Calculated properties

[harmonic transition-state theory on rev-vdW-DF2] RhCl(CO)2* + Al* → Rh(CO)2* + AlCl* on Rh(211) (5.6 Al/nm² precoverage), supercell area of 1.07 nm² (remark: this method missed its lab check on clean surfaces' barriers; a ligand is bound by another atom than usual; an adsorbed state may be short-lived; it may split as it lands; may be too fast, as any rise to the separated fragments isn't counted): log10 of the forward rate constant in s⁻¹ at 200 °C, per site at unit coverages = 11.2, log10 of the forward rate constant in s⁻¹ at 300 °C, per site at unit coverages = 11.6, log10 of the forward rate constant in s⁻¹ at 400 °C, per site at unit coverages = 11.8
[harmonic transition-state theory on RPBE//rev-vdW-DF2] reaction Ru(cyclo[CH2CHCHCHCHCH])(cymene)* → Ru(cymene)* + cyclo[CH2CHCHCHCHCH]* on Ru(10-11), cymene: p-cymene (remark: an adsorbate's ring lies on the surface, and has nearly left its metal; only an estimate, as no saddle converged): log10 of the forward rate coefficient in s⁻¹ at 200 °C = 12.9, log10 of the forward rate coefficient in s⁻¹ at 300 °C = 12.9, log10 of the forward rate coefficient in s⁻¹ at 400 °C = 12.9
[harmonic transition-state theory on r²SCAN+rVV10//rev-vdW-DF2] decomposition of surface-bound N2H4 to surface-bound NH2NH and H on Mo(110) with 2.7 coadsorbed N(CH3)2 per nm², A = 1.12 nm² (remark: the same calculation in rev-vdW-DF2 missed its lab check on clean surfaces' barriers): log10 of the forward rate coefficient in s⁻¹ at 200 °C = 10.0, log10 of the forward rate coefficient in s⁻¹ at 300 °C = 10.5, log10 of the forward rate coefficient in s⁻¹ at 400 °C = 10.8, log10 of the reverse rate coefficient in s⁻¹ per surface site at 300 °C, for unit coverages of the reacting species = -4.0